Computed values

formula; symmetry; case; theory; remark; result
ScRhCuAl(110); F-43m; film thickness 10.9 Å; HISS; -; theoretical Eg 0.00 eV
Cs2PuO2Br4; C2/m; -; HSE12s; -; net magnetic moment μ 0.22 μB per atom
ordered In0.8Al0.2P0.8As0.2(100); I-4m2; film thickness 8.3 Å; optPBE-vdW; -; ionization potential 5.29 eV
Nb5Ru6Pd; Immm; (001) surface, 12.7 Å film; r²SCAN+SOC; -; D(E) averaged from about 0.2 eV below to about 0.2 eV above EF 0.716 states/eV per atom
Y3Sc2InN6; P2/m; C substituting for N (next to 2 Sc and 4 Y), 1 in 12; DFT (LDA); doubtful; "net spin magnetization integrated over the cell 0.113 μ_B; largest atomic spin magnetic moment 0.025 μ_B"
Zr3Ge2SiN8; Imm2; In substituting for Zr (6-fold site), 1 in 6; DFT-PBEsol; -; "lattice parameter a 5.918 Å; unit-cell edge length b 6.166 Å; unit-cell parameter c 9.147 Å; ⟨d⟩ from the doped site to its 6 NNs 2.245 Å; change in cell volume per atom 0.701 %"
ordered Cd0.875Hg0.125S; P3m1; neutral Hg_Cd (site 7 of 7), 48-atom host supercell, chemical potentials taken from the elemental phases; DFT-PBEsol; -; formation enthalpy 0.91 eV
Ba4PtAg2; P-1; neutral Ag_Pt, simulation box of 35 atoms; r²SCAN+D3(BJ); -; D(E) averaged from about 0.4 eV below to about 0.4 eV above EF 0.626 states/eV per atom
ordered ZnS0.25Te0.75; P3m1; Bi_Te (site 2 of 3), 1 out of 12; DD-r²SCANH; -; theoretical E_gap (HOMO-LUMO) 0.000 eV
Ru3Ir2Ni; P3m1; -; SevenNet-l3i5 (machine-learned potential); -; lowest zone-centre optic mode frequency (negative when imaginary) 48.00 1/cm
KNa2CrO4; I-42m; (100) surface, 14.4 Å film; HISS; -; net magnetic moment μ 0.12 μB per atom
P4N3Cl11; R3; C_N, 1 out of 6; PBEsol+D3; -; "net spin magnetization integrated over the cell 1 μ_B; largest atomic spin magnetic moment 0.522 μ_B"
Fe3As(10-10); P63/mmc; film thickness 8.7 Å; mBEEF; doubtful: it includes the strain energy of another functional's geometry; surface energy per unit area 0.81 J/m^2
ordered Nb2BSn0.5Ge0.5(11-20); P-6m2; film thickness 8.2 Å; DFT-HSE06; -; theoretical Eg 0.00 eV
BiSbSSeTe; Pm; -; HSE03; -; theoretical Eg 0.49 eV
Rh3CoAl4; P4/mmm; neutral V_Al (8-fold site), 32-atom host supercell, chemical potentials taken from the elemental phases; DFT-r2SCAN; -; formation enthalpy 2.88 eV
AuCu2; I4/mmm; (110) surface, 4.3 Å film; DFT-r2SCAN; -; D(E) averaged from about 0.2 eV below to about 0.2 eV above EF 0.330 states/eV per atom
Co4Pt5Zn; P4/mmm; -; DFT-PBEsol; -; "D(E) averaged from about 0.4 eV below to about 0.4 eV above EF 1.032 states/eV per atom; spin polarisation near the Fermi level -55.88 %; Voigt–Reuss–Hill shear modulus 109.3 GPa; polycrystalline Young's modulus (Hill) 284.6 GPa; stiffness matrix element C11 441.8 GPa; stiffness matrix element C12 108.5 GPa"
ordered Hf0.25Zr0.75MnRhGe; P-43m; -; SevenNet-l3i5 (machine-learned potential); -; cell volume per atom 14.9 Å³ per atom
RbVN2; Fd-3m; neutral V vacancy, 32-atom cell; DFT-PBEsol; doubtful; "net spin magnetization integrated over the cell 0.331 μ_B; largest atomic spin magnetic moment 0.037 μ_B"
cubic Laves phase EuPt2; -; Co_Pt, 1 out of 16; DFT-r2SCAN; doubtful; ΔE_sub 1.48 eV
Zr6GeBi2(10-10); P-62m; film thickness 6.6 Å; DFT (LDA); -; work function Φ 4.02 eV
La6RhCo2(10-10); P-31m; film thickness 12.1 Å; r²SCAN+rVV10; -; D(E) averaged from about 0.2 eV below to about 0.2 eV above EF 1.043 states/eV per atom
ZnCN2; R-3m; -; PET-MAD-S 1.6+D3(BJ) (machine-learned potential); -; formation energy per atom -0.19 eV/atom